Calculated properties

triclinic Hg<sub>2</sub>Zn<sub>5</sub>Se<sub>2</sub>Te<sub>5</sub> in P1, neutral selenium-site vacancy (V<sub>Se</sub>) (next to 1 Hg and 3 Zn), 28-atom supercell, referenced to the pure elements
functional: AM05
remark: doubtful: it includes the strain energy of another functional's geometry
E<sub>form</sub>: 1.9 eV

FeCoPd2P2 in P-4m2, Li substituting for Pd, 1 in 8
functional: r²SCAN-L
remark: doubtful: it includes the strain energy of another functional's geometry
energy of substitution: -0.6 eV

tetragonal RuPtNiAl<sub>3</sub> in P4mm
functional: DFT (PBEsol)
electronic DOS in a window of about ±0.4 eV centered on the Fermi energy: 0.318 states/eV per atom

tetragonal Sr<sub>2</sub>LiAgTe<sub>2</sub>F<sub>2</sub> in P-4m2
functional: DFT (LDA)
remark: doubtful: it includes the strain energy of another functional's geometry
ΔH<sub>mix</sub> relative to SrLiTeF (P4/nmm) and SrAgTeF (P4/nmm): -11.37 meV/atom

hexagonal BaCo<sub>2</sub>Ga<sub>9</sub> in P6/mmm, neutral interstitial hydrogen (H<sub>i</sub>), 24-atom supercell, referenced to the pure elements
functional: r²SCAN+SOC
E<sub>form</sub>: 0.4 eV

orthorhombic ZrNb<sub>2</sub>C<sub>3</sub> in Immm, neutral carbon-site vacancy (V<sub>C</sub>) (site 1 of 2), 30-atom supercell, referenced to the pure elements
functional: SCAN+rVV10
remark: doubtful: it includes the strain energy of another functional's geometry
E<sub>form</sub>: 0.3 eV

monoclinic Tl<sub>2</sub>TeCl<sub>2</sub>Br<sub>4</sub>(001) surface in C2/m, 12.1 Å thick
functional: mTASK
EA: 3.3 eV

B2 iron monoaluminide, cadmium at the aluminum position (Cd<sub>Al</sub>), 1 in every 16 substituted
functional: DFT (r2SCAN)
remark: doubtful: the cells may be in different spin or electronic states, so their differences needn't come from the stated change
electronic DOS in a window of about ±0.4 eV centered on the Fermi energy: 0.812 states/eV per atom
spin polarisation in the vicinity of the Fermi level: -33.84 %
total spin magnetic moment of the cell: 10.44 μ_B
highest spin moment of any atom: 2.159 μ_B

trigonal InGa<sub>3</sub>Al<sub>2</sub>N<sub>6</sub> in P3m1, neutral nitrogen-site vacancy (V<sub>N</sub>) (site 4 of 6), 36-atom supercell, referenced to the pure elements
functional: SevenNet-0+D3(BJ) (machine-learned potential)
E<sub>form</sub>: 4.0 eV

BaZnTiSe4 in P4/nbm, (101) surface, 9.6 Å film
functional: DFT (r2SCAN)
ionization potential (IP): 5.4 eV

monoclinic Ta<sub>2</sub>Nb<sub>2</sub>RuCo<sub>7</sub> in C2/m, platinum at the cobalt position (Pt<sub>Co</sub>) (site 3 of 4), 1 in every 21 substituted
functional: DFT (PBEsol)
energy of substitution: -0.4 eV

rhombohedral TiSn<sub>3</sub>S<sub>8</sub> in R-3m, phosphorus at the sulfur position (P<sub>S</sub>) (next to 2 Sn and 1 Ti), 1 in every 16 substituted
functional: DFT (PBEsol)
calculated HOMO-LUMO gap: 0.000 eV